[r2SCAN+rVV10 with HSE06 band edges] MgAl2S4/WSi2N4 vdW heterojunction: Ec(top layer) - Ec(bottom layer) = 0.0194 eV
[r2SCAN+rVV10 with HSE06 band edges] MgBr2/BiITe vdW heterojunction: Ec(top layer) - Ec(bottom layer) = 2.44 eV